NaCl-type ZrB | r2SCAN | enthalpy of formation: -0.44 eV per atom
monoclinic LiSn2Se3 (C2/m) | r²SCAN+rVV10 | enthalpy of formation: -0.68 eV per atom
tetragonal TiAl2Si (I4/mmm) | PBEsol | enthalpy of formation: -0.39 eV per atom
tetragonal NdCuOTe (P4/nmm) | PBE | enthalpy of formation: -1.77 eV per atom
trigonal YbAl2Ge2 (P-3m1) | r2SCAN | enthalpy of formation: -0.50 eV per atom
SrLuTcH6 (P63mc) | r2SCAN | enthalpy of formation: -0.58 eV per atom
NaBa(BH4)2 (R-3m) | r2SCAN | enthalpy of formation: -0.39 eV per atom
Al2GeI2 (I-4m2) | r²SCAN+rVV10 | enthalpy of formation: -0.38 eV per atom
HfZrO4 (Pm) | r2SCAN | enthalpy of formation: -3.73 eV per atom
cubic Li6MgTiN4 (P-43m) | r2SCAN | enthalpy of formation: -0.88 eV per atom
ReGaGe (I4mm) | r2SCAN | enthalpy of formation: -0.04 eV per atom
Fe2TiSi (P4/mmm) | r2SCAN | enthalpy of formation: -0.41 eV per atom
orthorhombic CsZnCl3 (Immm) | r2SCAN | enthalpy of formation: -1.78 eV per atom
orthorhombic CuZn2AlS4 (Pmn21) | r2SCAN | enthalpy of formation: -0.97 eV per atom
orthorhombic LuNiSi3 (Cmmm) | r2SCAN | enthalpy of formation: -0.67 eV per atom
Cu2PdWSe4 (P-42m) | r2SCAN | enthalpy of formation: -0.38 eV per atom
orthorhombic K2BaPb (Pmmn) | r2SCAN | enthalpy of formation: -0.33 eV per atom
cubic In2TeCl6 (Fm-3m) | r²SCAN+rVV10 | enthalpy of formation: -0.90 eV per atom
hexagonal MgHgO2 (P63/mmc) | HSE06 | enthalpy of formation: -1.52 eV per atom
orthorhombic HgICl (I212121) | HSE06+D3 | enthalpy of formation: -0.54 eV per atom
orthorhombic ScSF (Pmmn) | r²SCAN+D4 | enthalpy of formation: -3.03 eV per atom
rucklidgeite (PbBi2Te4) (R-3m) | optB86b-vdW | enthalpy of formation: -0.28 eV per atom [observed: formation enthalpy = -150 kJ/mol]
monoclinic Hg2BO3 (C2) | r²SCAN+rVV10 | enthalpy of formation: -1.21 eV per atom
rhombohedral Tl2CaS2 (R-3m) | r²SCAN+rVV10 | enthalpy of formation: -1.23 eV per atom
tetragonal KBH4 (P42/nmc) | r2SCAN | enthalpy of formation: -0.46 eV per atom [observed: KBH4 (Fm-3m): formation enthalpy = -220 kJ/mol]
hexagonal LaPtSi (P63/mmc) | r2SCAN | enthalpy of formation: -1.22 eV per atom
cubic ZrOsSb (F-43m) | r2SCAN | enthalpy of formation: -0.47 eV per atom
SrHg2Al2 (I4/mmm) | r2SCAN | enthalpy of formation: -0.36 eV per atom
cubic K4GeSe4 (P-43n) | r²SCAN+rVV10 | enthalpy of formation: -1.19 eV per atom
orthorhombic NaAsTe2 (Ccc2) | r²SCAN+rVV10 | enthalpy of formation: -0.40 eV per atom
orthorhombic ScCu4Ga (Cmmm) | r2SCAN | enthalpy of formation: -0.26 eV per atom
monoclinic RbTaOCl4 (C2) | r²SCAN+rVV10 | enthalpy of formation: -2.19 eV per atom